[r2SCAN] LaPd2Ga0.5Sb1.5 [P4/nmm], random alloy: average palladium–gallium nearest-neighbour (NN) separation = 2.53 Å, average palladium–antimony nearest-neighbour (NN) separation = 2.69 Å
[HSE06] monoclinic AuAsO4 [C2/c], Si_As (remark: further charges may be stable): (0/1-) CTL above the VBM = 1.20 eV, (0/1-) CTL below the CBM = 2.52 eV
[r2SCAN] monoclinic Ba6Au3In [P21/m]: density of states at the Fermi level with spin-orbit coupling = 0.75 per eV per atom
[r²SCAN+rVV10 with HSE06 band edges] orthorhombic scandium oxychloride [Pmmn], Cl_i: (1+/0) CTL above the VBM = 1.79 eV, (1+/0) CTL below the CBM = 4.21 eV, (0/1-) CTL above the VBM = 2.12 eV, (0/1-) CTL below the CBM = 3.88 eV